First-principles data

crystal & symmetry & case & functional & remark & result \\
\hline
AlInSe$_{2}$(001) slab & #15 & 17.2 Å film & DFT-PBEsol & - & E$_{vac}$ − E$_{VBM}$ 4.53 eV \\
RuAg$_{2}$Br$_{6}$ & - & ultrathin sheet & DFT-HSE06 & - & E$_{vac}$ − E$_{VBM}$ 6.79 eV \\
HfH$_{2}$Se$_{2}$ & #2 & - & DFT-PBEsol & doubtful: it relaxed to a cell whose proportions differ from the given one's by over 8% & calculated largest energy gap near the Fermi level 0.403 eV; calculated HOMO-LUMO gap 0.403 eV \\
Fr$_{2}$AsOF$_{5}$(100) slab & #107 & 12.7 Å film & TASK & - & electron affinity 0.67 eV \\
Zn$_{2}$BaSb$_{2}$ & #62 & substitutional potassium impurity at the barium site (K$_{Ba}$), 12.5% K & DFT-r2SCAN & - & calculated HOMO-LUMO gap 0.000 eV \\
CuY$_{2}$La & #123 & - & vdW-DF-C09 & - & N(E) within ~0.2 eV of E$_{F}$ 1.360 states/eV per atom; Fermi-surface average of v$_{F}$ 2.788 10⁵ m/s \\
Zr$_{5}$HfO$_{6}$ & #189 & - & SCAN & doubtful: it includes the strain energy of another functional's geometry & energy of mixing ΔE$_{mix}$ (reference states: ZrO and HfO, both in space group P-62m) -5.637 meV atom⁻¹ \\
Ga$_{6}$La & #125 & substitutional germanium impurity at the gallium site (Ge$_{Ga}$) (5-fold site), 1 in 24 & DFT-r2SCAN & - & N(E) within ~0.4 eV of E$_{F}$ 0.218 states/eV per atom \\